Calculations on Rb$_2$SrSnTe$_4$ in No. 121 with PBEsol yield an enthalpy of formation of -0.91 eV/atom.

With HSE06, we obtain for LaPt$_4$Ni in No. 191 an enthalpy of formation of -0.79 eV/atom.

Calculations on Ti$_2$Ni in No. 227 with LDA (remark: doubtful: it includes the strain energy of another functional's geometry) yield an enthalpy of formation of -0.27 eV/atom. Experimentally, it has a formation enthalpy of -20 kcal/mol (298 K).

Calculations on VRu3Si2 in P4/mmm with PBEsol yield an enthalpy of formation of -0.59 eV/atom.

Calculations on a 2D sheet of VPtSSe$_3$ in No. 8 (1L) with r²SCAN+D3(BJ) yield an enthalpy of formation of -0.54 eV/atom.

With r2SCAN, we obtain for ordered Nb$_2$Te$_{2.5}$S$_{0.5}$ in No. 8 (remark: doubtful: it includes the strain energy of another functional's geometry) an enthalpy of formation of -0.60 eV/atom.

With PBEsol, we obtain for CaHf$_4$Zn$_5$ in No. 123 an enthalpy of formation of -0.19 eV/atom.

With PBEsol, we obtain for CaMgBi in No. 139 an enthalpy of formation of -0.64 eV/atom.

With HSE06, we obtain for Hf$_3$TaSiC in No. 39 an enthalpy of formation of -0.44 eV/atom.

With r2SCAN, we obtain for YTlGeBr6 in P312 an enthalpy of formation of -1.50 eV/atom.

Calculations on La2Pd3PtAgGa3 in Cm with PET-OMat-S (machine-learned potential) yield an enthalpy of formation of -0.77 eV/atom.

Calculations on CaIn2S4 in I422 with HSE06 yield an enthalpy of formation of -1.04 eV/atom.